Computed values

[HSE06] bixbyite indium sesquioxide, Mo dopant on an In site (Mo_In), charge +2, spin 1/2, on the In site with 6 O at a mean 2.19 Å, about C2 symmetry, nucleus: In with 6 O at 2.11 to 2.29 Å, 3.39 Å from the atom with the most spin, mean of 2 alike: NQCC of ¹¹⁵In = 129 MHz, electric field gradient asymmetry parameter = 0.71, net unpaired spin inside the atomic Voronoi polyhedron = 0.010 electrons, site-projected net spin of s character (PAW sphere) = 0.007 electrons, p-orbital spin population in the atom's PAW sphere = 0.004 electrons, d-orbital spin population in the atom's PAW sphere = 0.001 electrons